DFT results

We ran PBEsol on Au$_{Ru}$ (site 2 of 2) in 6H-BaO$_{3}$Ru in P6$_{3}$/mmc (1 in 6) and found that its density of states within about 0.4 eV of the Fermi energy is 0.642 states/eV per atom.
We ran PBEsol on Se$_{P}$ in AlCu$_{5}$P in P4/mmm (1 in 4) and found that its density of states within about 0.4 eV of the Fermi energy is 0.315 states/eV per atom.
We ran revTPSS on Al$_{6}$NbPt$_{2}$W$_{3}$ in R3m and found that its density of states within about 0.4 eV of the Fermi energy is 0.361 states/eV per atom.
We ran optPBE-vdW on ScPb2 in P21/m and found that its density of states within about 0.4 eV of the Fermi energy is 0.676 states/eV per atom.